Computed values

an isolated pair of neutral Ni and Rb atoms, lowest electronic state found, relative to the separate atoms by scalar-relativistic Hartree-Fock (remark: not checked against measurements) => interaction energy (0.6 Å apart) 936.5 eV, interaction energy (0.7 Å apart) 543.4 eV, interaction energy (0.8 Å apart) 305.4 eV, interaction energy (0.9 Å apart) 179.3 eV, interaction energy (1 Å apart) 110.1 eV, interaction energy (1.1 Å apart) 70.17 eV
isolated neutral Br–I diatomic system, lowest-energy state found, with respect to the isolated atoms by scalar-relativistic CCSD(T) (remark: not checked against measurements) => interaction energy (0.35 Å apart) 7428.8 eV, interaction energy (0.8 Å apart) 566.4 eV, interaction energy (0.9 Å apart) 352.9 eV, interaction energy (1 Å apart) 228.7 eV, interaction energy (1.1 Å apart) 152.7 eV, interaction energy (1.2 Å apart) 103.6 eV
an isolated pair of neutral C and I atoms, lowest electronic state found, relative to the separate atoms by scalar-relativistic PBE0 (remark: not checked against measurements; the basis may hold a barely bound electron too tightly) => interaction energy (0.15 Å apart) 10401.9 eV
isolated neutral K–Hf diatomic system, lowest-energy state found, with respect to the isolated atoms by scalar-relativistic r²SCAN (remark: not checked against measurements) => interaction energy (0.3 Å apart) 7894.8 eV, interaction energy (0.35 Å apart) 5262.7 eV, interaction energy (0.4 Å apart) 3625.5 eV, interaction energy (0.45 Å apart) 2537.5 eV, interaction energy (0.5 Å apart) 1811.5 eV, interaction energy (0.6 Å apart) 991.7 eV
isolated neutral Ba–Re diatomic system, lowest-energy state found, with respect to the isolated atoms by scalar-relativistic ωB97M-V (remark: not checked against measurements; lacks spin-orbit coupling, which matters here) => interaction energy (1.2 Å apart) 132.5 eV, interaction energy (1.3 Å apart) 85.57 eV, interaction energy (1.4 Å apart) 55.02 eV, interaction energy (1.5 Å apart) 34.87 eV, interaction energy (1.6 Å apart) 21.79 eV, interaction energy (1.8 Å apart) 8.027 eV
isolated neutral Ga–Mo diatomic system, lowest-energy state found, with respect to the isolated atoms by scalar-relativistic r²SCAN (remark: not checked against measurements) => interaction energy (1.3 Å apart) 38.89 eV, interaction energy (1.4 Å apart) 24.99 eV, interaction energy (1.5 Å apart) 15.91 eV, interaction energy (1.6 Å apart) 9.982 eV, interaction energy (1.8 Å apart) 3.640 eV, interaction energy (2 Å apart) 0.690 eV
an isolated pair of neutral Rb and Ir atoms, lowest electronic state found, relative to the separate atoms by scalar-relativistic PBE0 (remark: not checked against measurements; lacks spin-orbit coupling, which matters here) => interaction energy (1.1 Å apart) 142.0 eV, interaction energy (1.2 Å apart) 88.99 eV, interaction energy (1.3 Å apart) 55.80 eV, interaction energy (1.4 Å apart) 34.68 eV, interaction energy (1.5 Å apart) 21.16 eV, interaction energy (1.6 Å apart) 12.53 eV
isolated neutral Fe–Fe atom pair, lowest-energy state found, with respect to the isolated atoms by scalar-relativistic Hartree-Fock (remark: not checked against measurements) => interaction energy (0.25 Å apart) 7372.9 eV, interaction energy (0.3 Å apart) 4741.0 eV, interaction energy (0.35 Å apart) 3221.2 eV, interaction energy (0.4 Å apart) 2287.0 eV, interaction energy (0.45 Å apart) 1599.8 eV, interaction energy (0.5 Å apart) 1111.4 eV
isolated neutral Hf–Ir diatomic system, lowest-energy state found, with respect to the isolated atoms by scalar-relativistic LDA (remark: not checked against measurements; lacks spin-orbit coupling, which matters here) => interaction energy (1.1 Å apart) 158.0 eV, interaction energy (1.2 Å apart) 92.79 eV, interaction energy (1.3 Å apart) 52.78 eV, interaction energy (1.4 Å apart) 28.08 eV, interaction energy (1.5 Å apart) 12.82 eV, interaction energy (1.6 Å apart) 3.450 eV
isolated neutral Ge–Hg diatomic system, lowest-energy state found, with respect to the isolated atoms by scalar-relativistic Hartree-Fock (remark: not checked against measurements) => interaction energy (2.4 Å apart) 0.375 eV
isolated neutral La–W diatomic system, lowest-energy state found, with respect to the isolated atoms by scalar-relativistic MP2 (remark: not checked against measurements; less sure, as one determinant describes the pair poorly) => interaction energy (0.9 Å apart) 493.8 eV, interaction energy (1 Å apart) 307.5 eV
isolated neutral N–Tc diatomic system, lowest-energy state found, with respect to the isolated atoms by scalar-relativistic CCSD(T) (remark: not checked against measurements) => interaction energy (1.3 Å apart) -0.224 eV, interaction energy (1.4 Å apart) -3.042 eV
isolated neutral K–Sr diatomic system, lowest-energy state found, with respect to the isolated atoms by scalar-relativistic MP2 (remark: not checked against measurements) => interaction energy (0.9 Å apart) 214.3 eV, interaction energy (1 Å apart) 144.3 eV, interaction energy (1.1 Å apart) 100.9 eV, interaction energy (1.2 Å apart) 72.19 eV, interaction energy (1.3 Å apart) 51.33 eV, interaction energy (1.4 Å apart) 37.34 eV
isolated neutral Li–Na diatomic system, lowest-energy state found, with respect to the isolated atoms by scalar-relativistic r²SCAN (remark: not checked against measurements) => interaction energy (0.25 Å apart) 533.6 eV, interaction energy (0.3 Å apart) 368.1 eV, interaction energy (0.35 Å apart) 270.0 eV, interaction energy (0.4 Å apart) 208.3 eV, interaction energy (0.45 Å apart) 164.5 eV, interaction energy (0.5 Å apart) 129.5 eV
an isolated pair of neutral N and Tl atoms, lowest electronic state found, relative to the separate atoms by scalar-relativistic Hartree-Fock (remark: not checked against measurements; lacks spin-orbit coupling, which matters here) => interaction energy (1.4 Å apart) 12.37 eV, interaction energy (1.5 Å apart) 8.307 eV, interaction energy (1.6 Å apart) 5.263 eV, interaction energy (1.8 Å apart) 2.035 eV, interaction energy (2 Å apart) 0.590 eV
an isolated pair of neutral He and Re atoms, lowest electronic state found, relative to the separate atoms by scalar-relativistic r²SCAN (remark: not checked against measurements) => interaction energy (0.35 Å apart) 681.6 eV, interaction energy (0.4 Å apart) 482.2 eV, interaction energy (0.45 Å apart) 347.8 eV, interaction energy (0.5 Å apart) 254.9 eV
an isolated pair of neutral V and Tl atoms, lowest electronic state found, relative to the separate atoms by scalar-relativistic ωB97M-V (remark: not checked against measurements; lacks spin-orbit coupling, which matters here) => interaction energy (1.6 Å apart) 16.79 eV, interaction energy (1.8 Å apart) 7.246 eV, interaction energy (2 Å apart) 2.655 eV, interaction energy (2.2 Å apart) 0.564 eV, interaction energy (2.4 Å apart) -0.577 eV
isolated neutral N–V diatomic system, lowest-energy state found, with respect to the isolated atoms by scalar-relativistic Hartree-Fock (remark: not checked against measurements) => interaction energy (0.1 Å apart) 11630.8 eV, interaction energy (0.125 Å apart) 8139.5 eV, interaction energy (0.15 Å apart) 5967.7 eV, interaction energy (0.2 Å apart) 3462.5 eV, interaction energy (0.25 Å apart) 2152.3 eV, interaction energy (0.3 Å apart) 1420.4 eV
isolated neutral O–Tl diatomic system, lowest-energy state found, with respect to the isolated atoms by scalar-relativistic LDA (remark: not checked against measurements; lacks spin-orbit coupling, which matters here) => interaction energy (1.4 Å apart) 4.846 eV, interaction energy (1.5 Å apart) 0.490 eV, interaction energy (1.6 Å apart) -2.053 eV, interaction energy (1.8 Å apart) -4.146 eV
isolated neutral B–S diatomic system, lowest-energy state found, with respect to the isolated atoms by scalar-relativistic r²SCAN (remark: not checked against measurements) => interaction energy (0.07 Å apart) 10362.3 eV, interaction energy (0.1 Å apart) 6153.9 eV, interaction energy (0.125 Å apart) 4331.3 eV, interaction energy (0.15 Å apart) 3209.6 eV, interaction energy (0.2 Å apart) 1957.6 eV, interaction energy (0.25 Å apart) 1291.0 eV
an isolated pair of neutral Mo and Ru atoms, lowest electronic state found, relative to the separate atoms by scalar-relativistic r²SCAN (remark: not checked against measurements) => interaction energy (0.7 Å apart) 896.9 eV, interaction energy (0.8 Å apart) 526.3 eV, interaction energy (0.9 Å apart) 306.1 eV, interaction energy (1 Å apart) 179.9 eV, interaction energy (1.1 Å apart) 106.5 eV, interaction energy (1.2 Å apart) 62.37 eV
isolated neutral C–Ti diatomic system, lowest-energy state found, with respect to the isolated atoms by scalar-relativistic ωB97M-V (remark: not checked against measurements) => interaction energy (0.1 Å apart) 9694.9 eV, interaction energy (0.125 Å apart) 6805.3 eV, interaction energy (0.15 Å apart) 5017.1 eV, interaction energy (0.2 Å apart) 2954.1 eV, interaction energy (0.25 Å apart) 1851.3 eV, interaction energy (0.3 Å apart) 1220.5 eV
an isolated pair of neutral O and Mg atoms, lowest electronic state found, relative to the separate atoms by scalar-relativistic LDA (remark: not checked against measurements) => interaction energy (1.3 Å apart) 1.238 eV, interaction energy (1.4 Å apart) -1.379 eV, interaction energy (1.5 Å apart) -2.826 eV
isolated neutral Cr–Ir diatomic system, lowest-energy state found, with respect to the isolated atoms by scalar-relativistic LDA (remark: not checked against measurements; lacks spin-orbit coupling, which matters here) => interaction energy (1 Å apart) 131.8 eV, interaction energy (1.1 Å apart) 76.42 eV, interaction energy (1.2 Å apart) 42.81 eV, interaction energy (1.3 Å apart) 22.41 eV, interaction energy (1.4 Å apart) 10.24 eV, interaction energy (1.5 Å apart) 3.112 eV
isolated neutral Ru–Xe diatomic system, lowest-energy state found, with respect to the isolated atoms by scalar-relativistic Hartree-Fock (remark: not checked against measurements) => interaction energy (1.4 Å apart) 56.45 eV, interaction energy (1.5 Å apart) 38.55 eV, interaction energy (1.6 Å apart) 26.47 eV, interaction energy (1.8 Å apart) 12.90 eV, interaction energy (2 Å apart) 6.752 eV, interaction energy (2.2 Å apart) 3.622 eV
isolated neutral Li–Sb diatomic system, lowest-energy state found, with respect to the isolated atoms by scalar-relativistic ωB97M-V (remark: not checked against measurements) => interaction energy (0.1 Å apart) 10194.9 eV, interaction energy (0.125 Å apart) 7035.9 eV, interaction energy (0.15 Å apart) 5133.1 eV, interaction energy (0.2 Å apart) 3058.5 eV, interaction energy (0.25 Å apart) 1959.4 eV, interaction energy (0.3 Å apart) 1300.2 eV
isolated neutral He–Lu diatomic system, lowest-energy state found, with respect to the isolated atoms by scalar-relativistic Hartree-Fock (remark: not checked against measurements) => interaction energy (2.4 Å apart) 0.301 eV, interaction energy (2.6 Å apart) 0.210 eV, interaction energy (2.8 Å apart) 0.142 eV, interaction energy (3 Å apart) 0.092 eV, interaction energy (3.25 Å apart) 0.048 eV
isolated neutral I–Tl diatomic system, lowest-energy state found, with respect to the isolated atoms by scalar-relativistic r²SCAN (remark: not checked against measurements) => interaction energy (0.4 Å apart) 9118.9 eV, interaction energy (0.45 Å apart) 6404.9 eV, interaction energy (0.5 Å apart) 4658.7 eV, interaction energy (0.6 Å apart) 2622.9 eV, interaction energy (0.7 Å apart) 1527.6 eV, interaction energy (0.8 Å apart) 930.7 eV
isolated neutral Si–Pt diatomic system, lowest-energy state found, with respect to the isolated atoms by scalar-relativistic r²SCAN (remark: not checked against measurements) => interaction energy (0.25 Å apart) 10163.6 eV, interaction energy (0.3 Å apart) 6501.3 eV, interaction energy (0.35 Å apart) 4369.8 eV, interaction energy (0.4 Å apart) 3041.7 eV, interaction energy (0.45 Å apart) 2161.1 eV, interaction energy (0.5 Å apart) 1561.5 eV
isolated neutral Ge–Ir diatomic system, lowest-energy state found, with respect to the isolated atoms by scalar-relativistic PBE0 (remark: not checked against measurements; lacks spin-orbit coupling, which matters here) => interaction energy (1 Å apart) 186.9 eV, interaction energy (1.1 Å apart) 116.6 eV, interaction energy (1.2 Å apart) 71.76 eV, interaction energy (1.3 Å apart) 43.45 eV, interaction energy (1.4 Å apart) 25.40 eV, interaction energy (1.5 Å apart) 13.86 eV
isolated neutral W–Bi diatomic system, lowest-energy state found, with respect to the isolated atoms by scalar-relativistic ωB97M-V (remark: not checked against measurements) => interaction energy (1 Å apart) 359.8 eV, interaction energy (1.1 Å apart) 232.1 eV
isolated neutral P–Se diatomic system, lowest-energy state found, with respect to the isolated atoms by scalar-relativistic PBE0 (remark: not checked against measurements) => interaction energy (0.2 Å apart) 9611.2 eV, interaction energy (0.25 Å apart) 5968.8 eV, interaction energy (0.3 Å apart) 3865.9 eV, interaction energy (0.35 Å apart) 2624.0 eV, interaction energy (0.4 Å apart) 1862.0 eV, interaction energy (0.45 Å apart) 1372.2 eV